First-principles data

HSE06 run on RhCo3Ni2Cu6 [I4/mmm, tetragonal] (remark: doubtful) finished: cell volume per atom = 12 Å³/atom
PBEsol run on Y5As [R-3m] finished: B_0 = 44 GPa
PBEsol run on Cd7HgS6Se2 [P3m1, trigonal] finished: formation energy per atom = -0.5 eV per atom
r²SCAN run on UCdO4 [R-3m], +4.5% biaxial strain in the (0001) plane finished: low-frequency dielectric constant = 24